Task: estimate the r²SCAN result for Sn at the Σ5 (210)[001] symmetric tilt grain boundary in bcc Mo (substituting on the most compressed Mo site, one solute atom per 0.89 nm²) (remark: this method missed its lab check).
Answer: dopant or impurity segregation energy, bulk Mo substitutional site as zero (negative if trapped) -0.11 eV